a mean-field microkinetic model on RPBE//rev-vdW-DF2 (worse than guessing on published processes) predicts that thermally activated ALD of ruthenium on Ru(0001) using Ru(C5H5)(CO)2(CH3)/O2/CH3OH cycles (doses: 10 Pa for 2 s then 100 Pa for 10 s then 100 Pa for 10 s, with 5 s purges) (remark: this model missed its lab check; the model has no sink for the precursor's carbon, so any that stays limits growth; self-limited growth) has a net Ru growth per cycle (300 °C) of 1.1 atoms/nm².